{"compound": "Zn7Hf8SbF48", "space_group": "P-1, #2", "method": "PBE0", "remark": "the magnetic order is undecided", "maximum atomic magnetic moment μ_max [μB]": 0.18, "μ0M [T]": 0.01}